DFT results

gaseous GaH3, name: gallium trihydride by r2SCAN-D4//ωB97X-D3(BJ) (remark: not checked against measurements) -> IE_ad (cation made up of loosely associated fragments) 10.15 eV, vertical electron affinity (VEA) 0.36 eV, adiabatic electron affinity 0.46 eV, anion VDE 0.99 eV
tetragonal (P42/nmc) ZrO₂ doped with 18.8 at.% Ge (cation basis), unstressed, disorder represented by a single Zr₂₆Ge₆O₆₄ quasirandom cell by HSE06 on r2SCAN+rVV10 geometries (remark: not checked against measurements) -> computed bandgap energy (counting any defect levels) 5.10 eV
amorphous In-Ga-Zn oxide (In:Ga:Zn = 1:3:6), O atom (bonded to 1 Ga and 2 Zn; to 1 Ga and 3 Zn without the defect; 2.85 Å from the defect) at interstitial H (charge +1; as a hydroxyl; nearest metals Ga at 2.4 Å, Zn at 2.6 Å, Zn at 2.7 Å, Zn at 2.8 Å and Ga at 3.2 Å) by HSE06 on r2SCAN geometries (remark: such values missed their lab check; a learned potential made the glass) -> ¹⁷O quadrupolar coupling constant C_Q 4.97 MHz
Si(100)(2×1) with two Cl atoms per dimer (one on each Si), etch step (*O)(*Si)(*SiCl)SiCl + HCl(g) → (*Si)(*SiCl)SiCl2···*OH (HCl adding across the Si-O back bond; O inserted in one of its back bonds), computational cell spanning 1.18 nm² in the surface plane by r2SCAN+rVV10 (remark: its k-points omit Γ, so the gap may be too wide) -> position of the slab's highest filled level prior to reaction, with the vacuum level set to zero -6.27 eV, position of the slab's lowest empty level prior to reaction, with the vacuum level set to zero -4.56 eV
free-standing monolayer 1H-MoS₂ with one Nb_Mo substitutional defect and one adsorbed Na atom, transition-state structure for through-plane migration across the sheet by r2SCAN+rVV10 -> normal distance to the central plane of the 2D layer 0.00 angstrom, Na Bader charge 0.73 e, μ_Na (Hirshfeld) 0.00 Bohr magnetons, total magnetic moment 0 Bohr magnetons, shortest Na-Nb distance 2.20 angstrom, shortest Na-Mo distance 2.25 angstrom
amorphous HfO2 with 6.7 OH per nm², intact adsorbed BF3, coverage 0.84 per nm² by r2SCAN on r2SCAN+rVV10 geometries (remark: one small patch, and a learned potential made the glass; a bond of the surface opens) -> vacuum-level shift upon adsorption (vs. the adsorbate-free surface) 0.47 eV
gas-phase reaction Ca(acnac)2 → Ca(acnac) + acnac, acnac: 4-methylamino-3-penten-2-onato by PBE0-D3(BJ) -> r(Ca-N), leaving ligand, reactant geometry 2.346 angstrom, r(Ca-O), leaving ligand, reactant geometry 2.192 angstrom, Σ(Wiberg-Mayer bond orders) to the leaving ligand 0.35, Q_Bader(L), L = leaving ligand, reactant geometry -0.81 e, electronic dissociation energy to frozen fragments 515 kJ/mol
Si₂₇C₁₈O₄₅H₅₄ model of porous organosilicate glass (SiCOH) with two methyls for every three silicon atoms, one Kr atom, single-cell bottleneck, center-to-nearest-atom distance 2.64 Å in the pristine glass, closest approach 2.87 Å between Kr and H, evaluated at the transition state by r2SCAN+rVV10 (remark: the glass is a bond-switching model; a lower path may be missing; the top is approximate, as no saddle converged) -> krypton partial charge from Bader analysis 0.00 e, maximum displacement magnitude among the glass matrix atoms 0.38 angstrom, glass deformation energy E_def 0.02 eV
hydroxylated bixbyite In2O3(111), with 3.4 bridging OH per nm², after adsorbing 2.3 HCl per nm², reaction HCl(g) → HCl(surface, split or whole), 1.78 nm² cell by RPBE//r2SCAN+rVV10 (remark: not checked against measurements; a rebuilt layer, which a real surface needn't reach) -> integral reaction energy at this coverage, averaged from zero coverage -1.06 eV, average ΔE of reaction over the coverage range from 1.1 per nm² to the present coverage -0.80 eV
Zr adatom on a freestanding 2H-MoS₂ monolayer by r2SCAN+rVV10 (remark: a further charge may be stable) -> most stable charge state for EF at midgap 1 e
gas-phase reaction AlH2(dmap) → AlH2(CH3N(CH2)CH3) + CH3CHO, dmap: 1-dimethylamino-2-propoxide by RPBE//PBE0-D3(BJ) (remark: the same calculation in ωB97M-V missed its lab check on main-group barriers) -> one-step enthalpy of activation, 298 K 201.1 kJ/mol
GaN(101̄0) surface without adsorbates, reaction In (adatom) + Ga (top layer) → In (top layer) + Ga (adatom) (incorporation of an adatom), cell cross-section 1.32 nm² parallel to the surface by r2SCAN+rVV10 -> mean bond length ⟨d(In–host)⟩ for In in the first surface layer 2.35 angstrom
hcp Ru, Zr–vacancy pair, in the most stable geometry along its diffusion pathway by PBEsol (remark: a rival form or path lies close; this method missed its lab check) -> lowest principal elastic dipole moment (positive sign: defect expands the lattice) 0.1 eV, second-largest principal component of the elastic dipole tensor (positive if the defect expands the lattice) 3.0 eV, P1 (elastic dipole principal values ordered P1 ≥ P2 ≥ P3, positive for dilatation of the crystal) 10.4 eV
B2H6 adsorbed on hydroxylated wurtzite ZnO(10-10), with 3.0 terminal OH, 3.0 bridging OH and 3.0 H2O per nm², coverage 0.75 per nm², reacted: 1 of its B on 1 O, rearranged, and in the adsorbate 1 B-H bond opened, and in the surface 1 O-H bond opened and 1 O-H bond formed by RPBE-D3//r2SCAN+rVV10 (remark: not checked against measurements; other products may be lower) -> energy of reactive adsorption from the gas phase, negative for exothermic adsorption -0.77 eV
the gas-phase dissociative ionization e⁻ + RhF(NH2) → Rh(NH2)⁺ + F + 2 e⁻ by PBE0-D3(BJ)//ωB97X-D3(BJ) (remark: not checked against measurements; a ground state's spin is unsure) -> thermochemical threshold Eth(0 K) 11.62 eV
initially bare Si0.5Ge0.5(100), with buckled dimers (p(2×2)), after adsorbing 6.5 HF per nm², removal of one surface atom as GeF4(g), simulation cell with a 1.23 nm² cross-section parallel to the surface by rev-vdW-DF2//r2SCAN+rVV10 (remark: not checked against measurements; a rebuilt layer, which a real surface needn't reach; an upper bound; one random arrangement of the alloy) -> ΔE_removal at the most favorable site found, with any ligands drawn from the surface 6.33 eV
neutral Si atom interacting with a neutral Te atom in vacuum, state: lowest found, energy reference: free atoms by scalar-relativistic LDA (remark: not checked against measurements) -> interaction potential at an internuclear distance of 1.2 Å 53.29 eV, interaction potential at an internuclear distance of 1.3 Å 35.05 eV, interaction potential at an internuclear distance of 1.4 Å 22.05 eV, interaction potential at an internuclear distance of 1.5 Å 12.73 eV, interaction potential at an internuclear distance of 1.6 Å 6.148 eV, interaction potential at an internuclear distance of 1.8 Å -1.488 eV
cubic Ag (#225), (557) surface, unreconstructed (111) vicinal by LDA on rescaled PBEsol geometries (remark: not checked against measurements) -> surface energy σ 1.26 J m-2; vs experimental value: Ag (Fm-3m): mean surface energy = 1.14 J/m²
H_i in a-In-Ga-Zn-O (In:Ga:Zn = 1:1:2), model 6 (162 atoms/cell) by HSE06 + transition-state theory with r2SCAN prefactors (remark: a learned potential made the glass; the activation energy is too high, to judge by measurements) -> Ea of defect diffusion in charge state +1, 100–400 °C 1.25 eV, log10 of the diffusion pre-exponential factor D0 in cm²/s, charge state +1, 100 to 400 °C -1.3
P21/c monoclinic Hf₀.₅Zr₀.₅O₂ with 6.25% Y and 6.25% Ga cation-site substitution and 3.12% compensating O-site vacancies, unstressed, disorder represented by a single Hf₁₄Zr₁₄Y₂Ga₂O₆₂ quasirandom cell by LDA -> mean static dielectric constant at fixed strain 18.7, lowest principal static κ at fixed strain 15.8, ε2^S (static, ε1^S ≤ ε2^S ≤ ε3^S, principal values) 20.0, largest principal static relative permittivity ε^S 20.3
anatase cell of 8 TiO₂ units with 2 Sc and 1 Mo occupying Ti positions, energetically most favorable arrangement found, no external stress, Cm space group, axes of the anatase parent cell with a ≤ b by r2SCAN+rVV10 (remark: this method missed its lab check; the cell is polar, so this may be a frozen ferroelectric's response) -> soft-mode frequency (E ∥ a) 42 cm-1, soft-mode frequency along the b axis 57 cm-1, soft-mode frequency ωs in the c direction 315 cm-1, relative weight of the soft mode in the phonon part of the permittivity (E ∥ a) 0.45, soft-mode fraction of the ionic dielectric constant along b 0.21, soft-mode fraction of the ionic dielectric constant along c 0.27
gas-phase dissociative electron attachment e⁻ + BH2(OEt) → BH2 + OEt⁻ by B2GP-PLYP-D3(BJ)//ωB97X-D3(BJ) (remark: not checked against measurements) -> thermochemical threshold Eth(0 K) 4.35 eV
electron-induced cleavage of a free FeCl₂(CO) molecule into neutral FeCl₂, the CO⁺ fragment ion and 2 outgoing electrons by B2GP-PLYP-D3(BJ)//ωB97X-D3(BJ) (remark: not checked against measurements) -> thermochemical threshold Eth(0 K) 14.53 eV
Zr–O bond cleavage in Zr(OH)₂F-OZr(OH)₃ (a cluster model of ZrO₂) by HF together with H₃O⁺ in aqueous solution, 1 M pre-complexed etchant, +3 explicit H2O, new metal-ligand bond forms first by LC-ωPBE-D3(BJ)/SMD//B3LYP-D4 (remark: this method missed its lab check; the change with temperature is unreliable; the metal has fewer neighbors than in many solids, so may react far more easily than its film; the metal may hold too few waters; ωB97M-V's barriers on metals are below measured ones; forms with a further bridge, which can be much lower, were left out) -> log₁₀(k_TST/s⁻¹) per bond (80 °C, [preassociated etchant] = 1 M) 4.2